DFT results

According to PBE+D3(BJ), Hf3ZrS6Se2 (space group Pm) ((001) plane strained biaxially by +1.5%) has a largest Zr–ligand distance in the first coordination shell of 2.696 Å and a relative change in the (001) interplanar spacing of -0.622 %.